Within r2SCAN, Be on Mo's site in MoP (P-6m2) (rich limits set by the pure elements or spontaneous vacancies, ignoring other compounds) (remark: not checked against measurements) is found to have a Be impurity formation energy in the Mo-rich limit, referenced to bulk Be of 2.76 eV and a Be impurity formation energy in the P-rich limit, referenced to bulk Be of 1.34 eV.
An O atom (bonded to 3 In and 1 Ga; to 4 In without the defect; 2.27 Å from the defect) at an O vacancy holding two H (charge 0; as two H on metals; the missing O was bonded to 2 Ga and 1 Zn; nearest metals Ga at 1.6 Å, Ga at 2.1 Å, Zn at 2.1 Å, Ga at 3.2 Å and In at 3.5 Å) in amorphous oxide with a metal composition of In:Ga:Zn = 10:1:1 was studied in r2SCAN (remark: not checked against measurements; a learned potential made the glass; includes a lasting rearrangement of the glass; with the core hole its sign may differ), where its initial-state chemical shift of the O 1s binding energy from its mean in the defect-free film equals -0.10 eV and its O 1s binding energy shift in the initial-state approximation, relative to the same atom without the defect equals 0.14 eV.
the oxygen vacancy with added NH near the interface of orthorhombic Hf0.5Zr0.5O2(100) on amorphous SiO2 (depth into orthorhombic Hf0.5Zr0.5O2 from interface 1: 0.3 Å) was studied in TASK (remark: one site in one model; a metastable level in HSE06; the passivant doesn't stay bonded at the defect; the defect moves or rebonds away from this site; includes a wider rearrangement of the stack; its depth differs with its charge; the same calculation in HSE06 missed its lab check), where its E(+4/+3) − Ev, orthorhombic Hf0.5Zr0.5O2 equals 1.71 eV.
a Ge dangling bond (backed by two O and one Ge) near the interface of GeO2 on Ge(001) (model 2) (1.1 Å into the amorphous GeO2 from interface 1, total charge 0, reaction: Ge• + HCl → Ge-Cl + H) was studied in RPBE (remark: one path at one site in one model; may include a change elsewhere in the stack; not checked against measurements), where its ΔE_rxn (separated reactants → separated products) equals 2.02 eV.
Within HSE06 + one-dimensional multiphonon theory, interstitial F in monoclinic ZrO2 (P21/c) (net spin 2 μB at charge +1 and 1 μB at charge 0, in a metastable form at charge 0) (remark: the same atoms are lower as another defect; the host also self-traps holes; from an extrapolated curve; such values missed their lab check badly, and real capture can be far faster) is found to have a σp (direct multiphonon, 150 K, q = 0) of 3.6e-15 cm².
Within optB88-vdW//rev-vdW-DF2, the reaction Al(dmap)(CH3)2* → Al(dmap)(CH3)* + CH3* on Al-terminated θ-CuAl2(001) precovered with 3.3 dmap per nm² (1.83 nm² cell, dmap: 1-dimethylamino-2-propoxide) (remark: the same calculation in rev-vdW-DF2 missed its lab check on clean surfaces' barriers; the surface itself rearranges; the layer rearranges into a higher form than its reference, and a lower one may exist; it binds differently on the clean surface; the clean surface's cell may differ in width) is found to have a difference in gas-referenced transition-state energy between the covered and clean surfaces (covered − clean) of 2.79 eV.
Within harmonic transition-state theory on optB88-vdW//rev-vdW-DF2, the reaction Ni(CH2CHCH2)(Cp)* → Ni(Cp)* + CH2CHCH2* on Ni/Si-terminated NiSi(111) precovered with 1.7 CH2CHCH2 per nm² (in-plane cell area 1.16 nm²) (remark: the same calculation in rev-vdW-DF2 missed its lab check on clean surfaces' barriers; only an estimate, as no saddle converged; may be too fast, as any rise to the separated fragments isn't counted) is found to have a log10 kf(200 °C) in s⁻¹ of 9.1, a log10 kf(300 °C) in s⁻¹ of 9.9, a log10 kf(400 °C) in s⁻¹ of 10.4 and a log10 γ (reaction probability per gas-phase collision with the surface, no blocking by the layer, 300 °C) of 0.0.
Within PBEsol, the band of the symmetric N-C stretch of CH3 bonded to N (3 modes per cell) at the reacting site after the step N-H* + Hf(NMe2)4 → N-Hf(NMe2)3* + HNMe2 on NH2/NH-terminated β-Si3N4(10-10) (4.5 NH2 nm⁻², 4.5 NH nm⁻²) (in-plane cell area of 1.3 nm²) (remark: such values missed their lab check in r2SCAN+rVV10; the product may have lower forms) is found to have a harmonic vibrational frequency (intensity-weighted average) of 966 cm^-1.
the aqueous reaction of HF2⁻ and NH4⁺ with Si(NH2)(OH)2-NHSiH3 (a model cluster for Si3N4) that breaks the Si–N bond (associative mechanism, 3 additional explicit waters, preformed etchant complex at 1 mol/L) was studied in PBE0-D3(BJ)/SMD//B3LYP-D4 (remark: this method missed its lab check; probably overstates the barrier, as another protonated group would leave first; ωB97M-V's Si-N barriers are far below those from measured etch rates), where its Δ‡G at 25 °C (greatest increase from the reactants or any preceding local minimum) equals 43.1 kJ/mol and its base-10 logarithm of the per-bond Eyring rate in s⁻¹ at 25 °C and a pre-associated etchant concentration of 1 mol L⁻¹ equals 5.2.
the reaction Rh(EtCp)(cod)* → Rh(cod)* + (EtCp)* on Rh(211) precovered with 11.2 H per nm² (1.78 nm² cell, cod: 1,5-cyclooctadiene) was studied in rev-vdW-DF2 (remark: this method missed its lab check on clean surfaces' barriers; an adsorbate's ring lies on the surface, and has nearly left its metal), where its reaction barrier measured from the adsorbed reactant equals 0.24 eV.
a bilayer of GaSe-type In2SSe (S-In-In-Se from the bottom) in AbbA CbbC stacking (sites lettered from the bottom, anions in capitals) was studied in rev-vdW-DF2 (remark: not checked against measurements), where its valence band maximum with respect to the top-surface vacuum level equals -5.834 eV and its vacuum-aligned CBM (top-side vacuum reference) equals -4.796 eV.
Within PBEsol, a single Hf adatom at a square-microfacet (A-type) step on the Pd(111) surface (remark: the same calculation in r2SCAN+rVV10 missed its lab check on metal adatoms; the adatom is metastable, as it's lower once it enters or rearranges the surface) is found to have a step-foot adsorption energy, E_ads = E(slab+atom) − E(slab) − E(atom) of -9.574 eV.
Within HSE06 at r2SCAN's lattice, N on the O site complexed with Si on the La site in hexagonal La2O3 (charge -2, at a 6-fold site of O, C1 but nearly Cs symmetry, local vibrational mode: the 2nd highest of 3, mainly a stretch of O-Si) (remark: its lab check passed, but had no case like this) is found to have a harmonic wavenumber of 615 cm^-1.
The 13 O atoms (those within 4 Å of the defect) at an O vacancy holding one H (charge +1; as H on metal; the missing O was bonded to 1 In and 2 Zn; nearest metals Zn at 1.8 Å, In at 2.0 Å, Zn at 2.6 Å, Zn at 3.4 Å and Zn at 3.4 Å) in amorphous In-Ga-Zn oxide (In:Ga:Zn = 2:1:3) was studied in r2SCAN (remark: not checked against measurements; a learned potential made the glass; without the cell's charged background, about 0.2 eV higher per unit of positive charge), where its site-averaged initial-state O 1s CLBE shift relative to the same sites without the defect equals 0.13 eV.
Within RPBE on r2SCAN geometries, Hf diffusion via vacancies in Ti2AlC (P6_3/mmc, no. 194) (replacing aluminum, with an aluminum-site vacancy as its partner) (remark: the same calculation in r2SCAN missed its lab check; an upper bound) is found to have an extrinsic diffusion activation energy (fixed vacancy concentration) of 0.94 eV.
a single F atom inserted into amorphous Ir45Ta55 (ensemble average over cells, strongest binding site half occupied when equilibrated with ideal F2 gas) was studied in r2SCAN (remark: not checked against measurements; a site's energy may be too low, if the glass itself settled; a most stable site has a host atom moved to another place, and a lower one may have been missed; the search's rougher settings may have chosen the wrong site or path; a learned potential made the glass), where its common logarithm of the gas pressure p (bar) at 25 °C equals -87.3, its common logarithm of the gas pressure p (bar) at 100 °C equals -68.0 and its common logarithm of the gas pressure p (bar) at 400 °C equals -33.8.
Within TASK, interstitial H near the interface of pseudomorphic In0.5Ga0.5P on GaAs(001) (5.3 Å into the In0.5Ga0.5P from interface 1, bonded to 1 P at charge +1, bonded to 1 Ga at charge -1) (remark: one site in one model; a metastable level in HSE06; its depth differs with its charge; the same calculation in HSE06 missed its lab check) is found to have a Fermi level position above the GaAs VBM where the stable charge state changes between +1 and 0 of 1.20 eV and a Fermi level position above the GaAs VBM where the stable charge state changes between 0 and -1 of 0.38 eV.
A Ga atom (bonded to 4 O; 2.50 Å from the defect) at interstitial H (charge -1; as a hydroxyl; nearest metals Ga at 2.5 Å, Ga at 2.5 Å, Ga at 2.5 Å, Zn at 2.6 Å and Ga at 3.2 Å) in amorphous gallium zinc oxide with an atomic Ga:Zn ratio of 5:1 was studied in HSE06 on r2SCAN geometries (remark: such values missed their lab check; a learned potential made the glass; metals trap two of the electrons), where its ⁷¹Ga C_Q equals -24.4 MHz.
Si2H6* → SiH3SiH2* + H* on Si-terminated HfSi(210) (b < c < a) was studied in rev-vdW-DF2 (remark: not checked against measurements; an adsorbate has partly split), where its reaction energy with each species adsorbed separately equals -0.22 eV.
Within LDA, Si-doped t-Hf0.75Zr0.25O2 (P42/nmc, 3.12% Si on cation sites) (no applied stress, one SQS realization with cell contents Hf23Zr8SiO64) (remark: not checked against measurements) is found to have a mean optical dielectric constant of 5.27.
Within r2SCAN+rVV10, a W atom (bonded to 6 C, and to W of the surface) of intact adsorbed W(CO)6 on clean W(110) (surface concentration Γ = 0.88 nm⁻²) (remark: partly dissociated, with a bond stretched by over 18%; at best metastable, as a reacted form is lower) is found to have a min. W-C bond distance of 2.00 Å, a d_max(W–C) of 2.59 Å, a distance from W to the surface W atom it is bonded to of 2.71 Å and a vertical distance above the highest heavy atom of the adsorbate-free surface of 2.3 Å.
Within optB88-vdW//rev-vdW-DF2, the reaction AlH(CH3)2(g) → 1/4 Al4C3(s) + H2(g) + 5/4 CH4(g) (remark: this method missed its lab check, putting depositions too far uphill) is found to have an electronic energy change of the reaction, ΔE of -1.33 eV, a reaction free energy ΔG(T = 200 °C, pi = 1 bar for each gas) of -1.72 eV, a reaction free energy ΔG(T = 300 °C, pi = 1 bar for each gas) of -1.79 eV and a reaction free energy ΔG(T = 400 °C, pi = 1 bar for each gas) of -1.85 eV.
the reactant complex of the gas-phase oxidative addition RhCp + PH3 → RhH(PH2)Cp (spin triplet) was studied in r2SCAN-D4//ωB97X-D3(BJ) (remark: not checked against measurements), where its enthalpy minus the summed enthalpies of the isolated reactants, all at 298 K equals -183.5 kJ/mol.
The reaction Al-O + H2 → Al-H + H-O of one molecule with one Al-O bond in amorphous-phase Zr2Al2O7 (reaction at Al in 4-fold O coordination, cleaving a representative 1.73 Å bond to O that is linked to 2 Al and 1 Zr at 117° and 130° to the cleaved bond) was studied in r2SCAN+rVV10 (remark: this method missed its lab check on reaction energies; a learned potential made the glass; the search is unsure in glasses with a metal; the attacked bond doesn't fully break), where its overall reaction energy from the free gas molecule and guest-free glass to the product (negative if downhill) equals 1.18 eV.
the aqueous cleavage of the Si-C bond of Si(OH)2F-CH2SiH3 (a cluster model of SiC or SiCO) by HF with H3O⁺ (3 further explicit waters, etchant at 1 mol/L, its parts already together, associative path) was studied in LC-ωPBE-D3(BJ)/SMD//B3LYP-D4 (remark: this method missed its lab check), where its Δ‡G at 25 °C (greatest increase from the reactants or any preceding local minimum) equals 154.7 kJ/mol and its base-10 logarithm of the per-bond Eyring rate in s⁻¹ at 25 °C and a pre-associated etchant concentration of 1 mol L⁻¹ equals -14.3.
the Fd-3m silicon host with zinc impurities at 3.12% occupancy of the Si site (1.5×10²¹ cm⁻³) (periodic dopants in the neutral charge state, lattice vectors of the r2SCAN-relaxed undoped host, spin-orbit effects omitted) was studied in TASK on r2SCAN geometries (remark: not checked against measurements; the band is ill-defined at some k-points; the mass is rough, as the band is strongly mixed), where its carrier group velocity at the Fermi surface divided by that of the pristine host band, corrected for the array's zone folding equals 0.94.
Within r2SCAN+rVV10, a free-standing (110) film of 8 cation layers cut from polar orthorhombic (Pca21) Hf0.5Zr0.5O2 (polar axis c, Hf and Zr in alternate planes, with 1 × (O added as a peroxide) on each face per 37 Å² cell) (remark: not checked against measurements) is found to have an average cation Bader charge in cation layer 1 from the surface (averaged over both surfaces) of 2.62 e, an average cation Bader charge in cation layer 2 from the surface (averaged over both surfaces) of 2.66 e, an average cation Bader charge in cation layer 3 from the surface (averaged over both surfaces) of 2.68 e and an average cation Bader charge in cation layer 4 from the surface (averaged over both surfaces) of 2.67 e.
Within r2SCAN, an O atom (bonded to 1 In, 1 Ga and 2 Zn; 3.94 Å from the defect) at interstitial H (charge -1; as a hydroxyl; nearest metals Zn at 2.5 Å, Zn at 2.6 Å, Ga at 2.7 Å, In at 2.9 Å and Zn at 3.0 Å) in amorphous oxide with a metal composition of In:Ga:Zn = 1:1:2 (remark: not checked against measurements; a learned potential made the glass; metals trap two of the electrons, and in HSE06 such forms are almost never as stable as charge +1; includes a lasting rearrangement of the glass; without the cell's charged background, about 0.2 eV higher per unit of positive charge; with the core hole its sign may differ) is found to have an initial-state chemical shift of the O 1s binding energy from its mean in the defect-free film of -0.20 eV and an O 1s binding energy shift in the initial-state approximation, relative to the same atom without the defect of 0.00 eV.
Cd on the Ti site in antiferrodistortive SrTiO3 (charge -1, spin 1/2, about C1 symmetry, nucleus: Cd with 6 O at 2.14 to 2.22 Å, part of the defect, 4.38 Å from the atom with the most spin) was studied in HSE06 (remark: this charge is never the stable one; some of the distortion may be the host's own; the isotropic part lacks core polarization), where its smallest-magnitude principal value of the ¹¹¹Cd hyperfine tensor equals 27.2 MHz, its ¹¹¹Cd principal hyperfine coupling of intermediate magnitude equals 78.3 MHz and its principal component of the ¹¹¹Cd A tensor largest in absolute value equals 81.9 MHz.
Within r2SCAN+rVV10, a bilayer of PtSSe (Se-Pt-S from the bottom) on PtSSe (S-Pt-Se from the bottom) with its upper layer shifted 5/6 of the cell's long diagonal from AbC CaB stacking (sites lettered from the bottom, anions in capitals, AbC AbC is at 1/3) (remark: not checked against measurements) is found to have an interlayer sliding energy measured from the AbC AbC registry of 48.24 meV per unit cell and an interlayer distance between facing atomic planes of 3.568 Å.
gaseous SnH2(NH2)2 (name: diamidodihydridotin) was studied in binary-encounter-Bethe (BEB) theory on G0W0 levels//ωB97X-D3(BJ) (remark: this method missed its lab check), where its maximum total electron-impact ionization cross section equals 10.5 Å².
Within r2SCAN, a Ga atom (bonded to 4 O; 3.30 Å from the defect) at interstitial H (charge -1; as a hydroxyl; nearest metals Ga at 2.3 Å, In at 2.7 Å, In at 2.8 Å, In at 3.1 Å and Ga at 3.2 Å) in amorphous oxide with a metal composition of In:Ga:Zn = 2:3:1 (remark: such values missed their lab check; a learned potential made the glass; it may ionize in a larger cell; metals trap two of the electrons, and in HSE06 such forms are almost never as stable as charge +1) is found to have a ⁷¹Ga C_Q of 18.9 MHz and an asymmetry parameter of the nuclear quadrupole interaction of 0.45.